[HSE06+D3(BJ)] VSeCl (P2₁/m) (remark: doubtful: the cell isn't fully relaxed): total magnetic moment per atom = 0.67 μB/atom